DFT results

Crystal  Symmetry  Case  Theory  Result
CuBa  Cmcm  -  rev-vdW-DF2  volume 31.8 Å³ per atom
PbSb<sub>2</sub>Te<sub>4</sub>  R-3m  temperature: 600, bands: hse06, carriers: holes, doping: 19  phonons at Γ and the response to a field (r2SCAN+rVV10)  static permittivity, as AMSET was given it 156.1; polar phonon's effective energy 17 meV